Computed values

At the r²SCAN-D4//ωB97X-D3(BJ) level, the gas-phase dissociative electron attachment e⁻ + ScCl2(NHtBu) → ScCl(NHtBu) + Cl⁻ (remark: not checked against measurements) shows a thermochemical threshold E$_{th}$(0 K) of 1.79 eV.
According to LDA, Sr and Si co-doped wurtzite GaN (25% and 25% of cation sites, respectively) (relaxed lattice parameters and positions (zero stress), one Ga$_{24}$Sr$_{12}$Si$_{12}$N$_{48}$ SQS, no configurational averaging) (remark: the same calculation in HSE06 missed its lab check) has a calculated band-gap energy (counting any defect levels) of 0.94 eV.
According to r²SCAN on r²SCAN+rVV10 geometries, a surface O atom (bonded to Al, and to Hf of the adsorbate; level with the adsorbate-free surface's top heavy atom) beside the adsorbed product of the step O-H* + Hf(NEtMe)4 → O-Hf(NEtMe)3* + HNEtMe on hydroxylated (0001)-oriented α-Al$_2$O$_3$ slab with 5.1 singly coordinated and 5.1 bridging OH groups per nm² (areal coverage of 0.73 per square nanometer) (remark: the product may have lower forms) has an atoms-in-molecules (AIM) charge on O in the ground state of -1.47 e and a Bader charge on O in the core-hole state, including the charge of the hole of -0.83 e.
According to r²SCAN+rVV10, a surface N atom (bonded to Si, and to C of the adsorbate; 1.3 Å above the adsorbate-free surface's top heavy atom) beside reacted CF4 (split into CF2 (on N) and 2 × F (on Si)) on adsorbate-free β-Si$_3$N$_4$(0001) (areal coverage of 0.67 per square nanometer) (remark: the surface is metastable, as it has a lower form; other products may be lower) has a length of the N–Si bond of 1.67 Å and a N–C bond length to the adsorbate of 1.23 Å.
At the r²SCAN+rVV10 level, the reaction O-AlMe2* + Me2NNH2 → O-AlMe(NHNMe2)* + CH4 (co-reactant's ligand exchange; following O-H* + AlMe3 → O-AlMe2* + CH4; the grafted Al is bonded to one O and one OH of the surface) on α-cristobalite SiO2(101) with 4.9 single silanols per nm² (1.63 nm² cell) (remark: not checked against measurements) shows a reaction energy from separated reactants to separated products at the most favorable site found of -1.52 eV and a reaction energy from isolated reactants to adsorbed products (before desorption) of -1.00 eV.
At the LAK with a full core hole on r²SCAN geometries level, an O atom (neighbours Ga at 1.85 Å (which has 4 O), Ga at 1.92 Å (5 O), Ga at 1.98 Å (5 O)) in amorphous In-Ga mixed oxide with a molar In-to-Ga ratio of 1:5 (defect-free, melt-quenched sample 1, broadened by 1 eV, energy scale aligned to the experimental peak of ZnO) (remark: such values missed their lab check; a learned potential made the glass) shows an oxygen K-edge XAS onset (0.25 Mb cross-section threshold) of 532.36 eV, an E$_{centroid}$ (O K-edge XAS, 528–548 eV) of 538.96 eV, an energy of the 1st of 3 peaks in the oxygen K-edge X-ray absorption spectrum of 534.2 eV, an energy of the 2nd of 3 peaks in the O K-edge XANES of 538.6 eV and a photon energy at the 3rd of 3 O K-edge absorption maxima of 542.7 eV.
According to DD-r²SCAN, Al on Hf's site next to Ta on Hf's site in monoclinic HfO2 (space group P21/c) (in its lowest form at each charge) (remark: the supercell may bias an open shell's anisotropy; not checked against measurements) has a lowest principal value of the elastic dipole tensor for q = -1, E$_F$ = E$_{VBM}$ (positive = expansive) of -21.8 eV, a second-largest principal value of the elastic dipole tensor P$_{ij}$ at q = -1 with the Fermi level at the valence band edge (positive sign for expansion) of -4.2 eV and a largest eigenvalue of the defect force-dipole tensor at charge -1, with the Fermi level at the valence band edge (positive when the defect expands the lattice) of -2.1 eV.
At the rev-vdW-DF2 level, CO adsorbed on Si-terminated tetragonal WSi2(112) precovered with 9.6 CO per nm² (lateral cell area: 1.24 nm²) (remark: the surface itself rearranges; an adsorbed state may be short-lived; the layer has a lower arrangement that the search missed; the search may have missed a lower arrangement of the layer; may include a further rebuilding of the surface; the layer is metastable) shows a net charge of the adsorbed species by Bader analysis of -0.45 e, a ΔΦ (after minus before adsorption) of -0.10 eV and a wavenumber of the stiffest harmonic adsorbate mode of 1893 cm^-1.
At the r²SCAN-D4//ωB97X-D3(BJ) level, the gas-phase dissociative ionization e⁻ + La(NH2)(NMe2)2 → La(NMe2)2 + NH2⁺ + 2 e⁻ (remark: not checked against measurements) shows a thermochemical threshold E$_{th}$(0 K) of 14.85 eV.
At the LAK with a full core hole on r²SCAN geometries level, an O atom (neighbours Ga at 1.91 Å (which has 6 O), In at 2.06 Å (5 O), In at 2.12 Å (6 O)) in amorphous In-Ga mixed oxide with a molar In-to-Ga ratio of 2:1 (defect-free, melt-quenched sample 5, broadened by 1 eV, energy scale aligned to the experimental peak of ZnO) (remark: such values missed their lab check; a learned potential made the glass) shows an oxygen K-edge XAS onset (0.25 Mb cross-section threshold) of 531.71 eV, an E$_{centroid}$ (O K-edge XAS, 528–548 eV) of 538.65 eV, an energy of the 1st of 4 peaks in the oxygen K-edge X-ray absorption spectrum of 535.2 eV, an energy of the 2nd of 4 peaks in the O K-edge XANES of 536.8 eV, a photon energy at the 3rd of 4 O K-edge absorption maxima of 540.0 eV and a photon energy of the 4th of 4 absorption maxima at the oxygen K edge of 544.8 eV.
At the r²SCAN on HSE06 geometries level, a complex of B at the Mg position and N at the O position (B$_\text{Mg}$–N$_\text{O}$) in periclase (magnesium monoxide) (charge -1, spin 1/2, about Cs symmetry, nucleus: O with 5 Mg at 1.97 to 2.05 Å, 2.89 Å from the atom with the most spin) (remark: this charge is never the stable one) shows a ¹⁷O quadrupole coupling constant of 1.58 MHz and a Voronoi atomic spin population ρ of 0.039 electrons.
At the r²SCAN level, interstitial hydrogen close to the interface of o-HfO$_2$(100) with amorphous Al$_2$O$_3$ (0.2 Å into the amorphous Al2O3 from interface 1, bonded to 1 O at charge +1, bonded to 2 Al at charge -1, Fermi level at the VBM of orthorhombic HfO2, against H2 molecules) (remark: one site in one model; the H stays a proton, with its electrons on the stack's own atoms; not checked against measurements) shows a formation energy of the defect with charge q = 0 of 2.32 eV.